Calculated properties

| formula | space group | case | method | remark | result |
|---|---|---|---|---|---|
| gas-phase dissociative ionization e⁻ + Ir(CO)(CNMe) → Ir(CO)⁺ + CNMe + 2 e⁻ | - | CNMe: methyl isocyanide | B2GP-PLYP-D3(BJ)//ωB97X-D3(BJ) | not checked against measurements | thermochemical threshold energy at 0 K 11.20 eV |
| gas-phase dissociative ionization e⁻ + TiEtCl → TiCl + C2H5⁺ + 2 e⁻ | - | - | ωB97M-V//ωB97X-D3(BJ) | not checked against measurements | thermochemical threshold energy at 0 K 10.54 eV |
| wurtzite ZnO with Mg on 25% of the cation sites, with the dopants filling whole columns along c | - | stress-free, Zn36Mg12O48 cell, single domain | DFT-HSE06 | not checked against measurements | piezoelectric constant e33 1.26 C/m²; piezoelectric constant e31 -0.57 C/m²; piezoelectric constant e15 -0.43 C/m²; piezoelectric constant e31,f of a clamped film -1.19 C/m² |
| α-quartz SiO2 | P3221 | vacancy of O, net spin 0 μB at charge 0 and 1 μB at charge -1 | HISS | the same atoms are lower as another defect; such values missed their lab check | vertical photoionization energy (electron release from charge -1) 2.34 eV; vertical emission energy if radiative (hole capture at charge -1) 6.64 eV |
| clean Cu2O(111) surface | - | reaction Cu(tfac)* + H* (on O) → Cu vacancy holding 1 H + Cu(tfac)(g) (tfac = trifluoroacetylacetonate) at a top Cu atom (originally bonded to 1 O), periodic surface cell, 1.24 nm² in area | rev-vdW-DF2//r2SCAN+rVV10 | not checked against measurements; its electronic state is in doubt | desorption energy of the etch product 2.57 eV |
| the gas-phase reaction WF6 + H2 → WHF5 + HF | - | - | transition-state theory on ωB97M-V//PBE0-D3(BJ) | not checked against measurements | log10 of the rate per molecule in s⁻¹ under 100 Pa of the co-reactant (200 °C) -15.9; log10 of the rate per molecule in s⁻¹ under 100 Pa of the co-reactant (300 °C) -12.3; log10 of the rate per molecule in s⁻¹ under 100 Pa of the co-reactant (400 °C) -9.8 |
| tetragonal polymorph of ZrO2 (P42/nmc) with cerium replacing 12.5% of the host cations | - | fully relaxed, single Zr28Ce4O64 SQS | DFT (LDA) | - | shortest edge of the pseudocubic cell 5.073 Å; middle edge of the pseudocubic cell 5.079 Å; longest edge of the pseudocubic cell 5.131 Å |
| reaction Ti(CH3CH(CH3)O)4* → Ti(CH3CH(CH3)O)3(CH3C(CH3)O)* + H* on Al-terminated γ-TiAl(110) | - | - | harmonic transition-state theory on r2SCAN+rVV10//rev-vdW-DF2 | the same calculation in rev-vdW-DF2 missed its lab check on barriers; the slab's lower magnetic state isn't used | log10 of the forward rate constant in s⁻¹ (200 °C) -2.5; log10 of the forward rate constant in s⁻¹ (300 °C) 0.3; log10 of the forward rate constant in s⁻¹ (400 °C) 2.4; log10 of the backward rate constant in s⁻¹ (300 °C, per site at unit coverages) 1.9; log10 of the reaction probability per collision from the gas (300 °C) 0.0 |
| amorphous Ga-Zn-O with Ga:Zn = 1:1 | - | O atom (neighbours Zn at 1.89 Å (which has 3 O), Ga at 1.92 Å (4 O), Zn at 2.07 Å (4 O); 2.4 Å from the defect) at an O vacancy (charge +1; the missing O was bonded to 1 Ga and 2 Zn; nearest metals Zn at 1.7 Å, Ga at 1.9 Å, Zn at 2.1 Å, Ga at 3.1 Å and Ga at 3.4 Å) | HSE06 on r2SCAN geometries | a learned potential made the glass; this form is never the stable one in HSE06 | net s spin on the atom (in its PAW sphere) 0.005 electrons; net p spin on the atom (in its PAW sphere) 0.035 electrons |
| polar o-phase Hf0.5Zr0.5O2 (Pca2_1) doped with Mg on 3.12% of cation sites, with 1.56% of the O sites vacant for charge compensation and a further 3.12% vacant uncompensated | - | fully relaxed, single Zr16Hf15MgO61 SQS | r2SCAN+rVV10 | - | mean Bader charge of Mg 1.77 e; mean Bader charge of Hf 2.66 e; mean Bader charge of Zr 2.60 e; mean Bader charge of O -1.36 e |
| isolated Ru adatom on a pseudomorphic Ag monolayer on Mo(110) | - | - | transition-state theory on r2SCAN+rVV10 | not checked against measurements; the clean slab's structure differs between functionals; the added element's arrangement is assumed; the prefactor is assumed, and may be tenfold off | rate per path of exchange with a surface atom (25 °C) 0.012 s⁻¹; rate per path of exchange with a surface atom (100 °C) 8.8 s⁻¹; rate per path of exchange with a surface atom (250 °C) 17000 s⁻¹; rate per path of exchange with a surface atom (400 °C) 1.1e+06 s⁻¹ |
| amorphous Hf0.5Zr0.5O2 on amorphous SiO2 | - | Si atom (bonded to 4 O at 1.57 to 1.62 Å; 5.8 Å into the amorphous SiO2 from the interface) in a stack | HSE06 ΔSCF | atoms' shifts narrowly missed their lab check; one small model of the interface; the frozen core made Si's shifts 12% too large in test molecules | core-level Si 2p binding-energy shift (relative to the mean line inside the amorphous SiO2) -0.17 eV |
| non-crystalline In–Ga–Zn oxide with [In]:[Ga]:[Zn] = 3:1:1 | - | O atom (neighbours Zn at 1.99 Å (which has 4 O), Zn at 2.08 Å (5 O), In at 2.17 Å (5 O), Zn at 2.22 Å (4 O); H at 1.99 Å; 1.99 Å from the defect) with the most spin in its sphere at interstitial H (charge 0; as H on metal; nearest metals In at 1.9 Å, Ga at 2.0 Å, Zn at 2.4 Å, In at 3.5 Å and Zn at 3.6 Å) | LAK on r2SCAN geometries | a learned potential made the glass; the structure isn't a minimum in HSE06; this form is never the stable one in HSE06 | net s spin on the atom (in its PAW sphere) 0.010 electrons; net p spin on the atom (in its PAW sphere) 0.329 electrons |
| intermediate minimum along the reaction coordinate for Si–N scission by HF in the water-solvated SiCN model cluster Si(OH)3-N(CH3)2 | - | 3 further explicit waters, etchant at 1 mol/L, associative path; at this point: adduct | ωB97M-V/SMD//B3LYP-D4 | - | Si-N Wiberg bond order (bond to the leaving group) 0.42; intrinsic atomic orbital charge on the central Si 1.90 e; intrinsic atomic orbital charge on the leaving N -0.48 e; Si-F Wiberg bond order (new bond) 0.51 |
| hydrogen interstitial defect in amorphous In-Ga-Zn oxide of metal composition In:Ga:Zn = 4:1:1 | - | mean value over the sites | DFT-r2SCAN | a learned potential made the glass; not checked against measurements; the RPA puts such levels lower in energy | transition level below conduction band (+1/-1, counting only the hydride at -1) -1.26 eV |
| gas-phase ion-pair formation e⁻ + Hf(EtCp)(NMe2) → Hf(NMe2)⁺ + EtCp⁻ + e⁻ | - | - | PBE0-D3(BJ)//ωB97X-D3(BJ) | not checked against measurements | thermochemical threshold energy at 0 K 8.40 eV |
| monoclinic HfO2 | P21/c | interstitial Ru, charge +1, spin 1/2, about Ci symmetry, nucleus: Hf with 7 O at 2.07 to 2.26 Å and 1 Ru at 2.52 Å, 2.52 Å from the atom with the most spin, mean of 2 alike | DFT-HSE06 | - | net spin on the atom (in its Voronoi cell) -0.005 electrons; net d spin on the atom (in its PAW sphere) -0.006 electrons |
| an adlayer of CH3O on Sc/Si-terminated ScSi(010) (axes c < a < b) | - | 1.16 nm² cell | rev-vdW-DF2 | - | work function (0.9 per nm²) 2.93 eV; mean Bader charge per adsorbate (0.9 per nm²) -0.77 e; work function (2.6 per nm²) 2.92 eV; mean Bader charge per adsorbate (2.6 per nm²) -0.75 e |
| a single Cu adatom on Rh(111) under 1.5% of biaxial tension | - | - | r2SCAN+rVV10 | this method missed its lab check on metal adatoms; the slab's magnetism may be an artefact | adsorption energy from the free atom (negative if bound) -3.458 eV |
| low-density amorphous InGaZnO4 (5.53 g/cm³) | - | O atom (bonded to 1 In, 1 Ga and 2 Zn; 3.08 Å from the defect) at an O vacancy holding one H (charge +1; as H on metal; the missing O was bonded to 2 In, 1 Ga and 1 Zn; nearest metals Ga at 1.7 Å, Zn at 2.0 Å, In at 2.6 Å, In at 2.9 Å and Ga at 3.2 Å) | DFT-r2SCAN | not checked against measurements; a learned potential made the glass; without the cell's charged background, about 0.2 eV higher per unit of positive charge; with the core hole its sign may differ | initial-state O 1s binding-energy shift (relative to its element's mean in the defect-free film) 0.65 eV; initial-state O 1s binding-energy shift (relative to the same atom without the defect) 0.11 eV |
| AlN(0001) with 3/4 ML NH2 and 1/4 ML NH3 on the top-layer Al atoms | - | reaction N-H* + HfCl4 → N-HfCl3* + HCl, 1.00 nm² of surface per supercell | optB88-vdW//r2SCAN+rVV10 | not checked against measurements; the polar slab has an unscreened field | reaction energy (from the separated reactants to the adsorbed products) -1.17 eV; reaction energy (from the separated reactants to the separated products) -0.70 eV; desorption energy of the gaseous product 0.47 eV |
| aqueous reaction HF + H6F2O4Si4 (SMILES F[Si]1(F)O[SiH2]O[SiH2]O[SiH2]O1) → SiF3(OSiH2OSiH2OSiH2OH) | - | 1 mol dm⁻³ in pure water, undissociated forms, no explicit solvent | LC-ωPBE-D3(BJ)/SMD//B3LYP-D4 | checked against only a few measurements; the continuum hydrates HF too weakly | Gibbs energy of reaction at 25 °C 14.2 kJ/mol |
| Σ3 (112)[1-10] symmetric tilt grain boundary of CsCl-structured NiAl with substitutional Si on Al sites | - | 1.24 solutes per nm² of boundary | LAK + Landauer transport | the same calculation in r2SCAN missed its lab check on pure metals' clean boundaries; may not be converged | specific resistance added to the clean boundary's 0.023 fΩ m²; specific resistance 0.329 fΩ m²; mean electron reflection probability 25.6 %; Landauer conductance per area 0.7778 ×10¹⁵ S/m² |
| Ru(0001)-(2×2) with 0.25 ML of O in hcp sites | - | Cl atom (in BCl2; bonded to B) of reacted BCl3 (split into BCl2 (on O and Ru) and Cl (on Ru)), surface concentration Γ = 0.99 nm⁻² | r2SCAN on r2SCAN+rVV10 geometries | other products may be lower | Bader charge of Cl (ground state) -0.70 e; Bader charge of Cl (with the core hole, counting its charge) -0.01 e; adsorbate's gain of Bader electrons with the core hole (which overstates the charge transfer) 0.50 |
| amorphous In-Zn oxide (In:Zn = 1:3) | - | H atom (neighbours Zn at 1.67 Å (which has 3 O), Zn at 1.71 Å (4 O); nearest O at 2.44 and 2.55 Å) at interstitial H (charge -1; as H on metal; nearest metals Zn at 1.7 Å, Zn at 1.7 Å, Zn at 2.6 Å, Zn at 2.6 Å and Zn at 2.7 Å) | HSE06 on r2SCAN geometries | such values missed their lab check, which had only other elements; a learned potential made the glass; usually not the lowest form at this charge | quadrupole coupling C_Q of ²H 0.053 MHz; field-gradient asymmetry η 0.54 |
| aqueous-phase reaction between HF and SiF2(NH2)2 forming NH3 and SiF3(NH2) | - | 1 mol dm⁻³ in pure water, undissociated forms, no explicit solvent | r2SCAN-D4/SMD//B3LYP-D4 | checked against only a few measurements; the continuum hydrates HF too weakly | Gibbs energy of reaction at 25 °C -68.9 kJ/mol |
| protolysis reaction TiCl4(g) + (CH3)3CNH2(g) → Ti((CH3)3CNH)Cl3(g) + HCl(g) | - | - | PBE0-D3(BJ)//ωB97X-D3(BJ) | the same calculation in ωB97M-V missed its lab check on transition metals' reaction enthalpies | reaction enthalpy at 298 K 35.1 kJ/mol |
| polar orthorhombic Hf0.5Zr0.5O2 (space group 29) with a cation-site Si fraction of 3.12% | - | fully relaxed, single Zr16Hf15SiO64 SQS | DFT (LDA) | not checked against measurements | lattice constant a 5.191 Å; lattice constant b 4.980 Å; lattice constant c 5.011 Å |
| ZnPt5P | #123 | after r2SCAN structural relaxation | DFT-HSE06 | - | product ρλ of resistivity and mean free path (constant mean free path, along a) 15.6 ×10⁻¹⁶ Ω m²; product ρλ of resistivity and mean free path (constant mean free path, along c) 15.3 ×10⁻¹⁶ Ω m²; product ρλ of resistivity and mean free path (constant mean free path, from the conductivity's mean over directions) 15.5 ×10⁻¹⁶ Ω m² |
| clean MgO(100) surface | - | reaction MgCl2* + CO(g) → MgCl2(CO)* at a top Mg atom (originally bonded to 5 O), periodic surface cell, 1.41 nm² in area | HSE06-D3(BJ)//r2SCAN+rVV10 | not checked against measurements; a state may be metastable | reaction energy of the ligand's uptake 0.19 eV |
| La-doped wurtzite Al0.75Sc0.25N with La on 8.33% of cation sites | - | film orientation (0001), 0% biaxial strain, single quasi-random Al32Sc12La4N48 supercell, mono-domain | DFT-r2SCAN | not checked against measurements | piezoelectric constant e33 2.20 C/m²; piezoelectric constant e31 -0.62 C/m²; piezoelectric constant e15 -0.42 C/m²; piezoelectric constant e31,f of a clamped film -1.72 C/m² |
| gaseous LaCl2(NCO)⁻ | - | doublet, anion of: dichloro(isocyanato)lanthanum | ωB97X-D3(BJ) | - | zero-point energy 0.381 eV; lowest harmonic wavenumber 23 cm-1; highest harmonic wavenumber 2287 cm-1 |